First-principles data

| crystal | space group | system | functional | computed VBM–CBM gap [eV] |
|---|---|---|---|---|
| TaW2N3 | No. 189 | (10-10)-oriented surface, 4.3 Å film | PBE | 0.00 |
| LuInO3 | No. 148 | (0001)-oriented surface, 9.8 Å film | HSE06@PBE | 3.68 |
| brucite MgH2O2 | P-3m1 | sheet, 2 layers | r2SCAN+D3(BJ) | 4.09 |
| ordered Ga0.5Al0.5As0.5P0.5 | No. 24 | - | HSE06@PBE | 2.03 |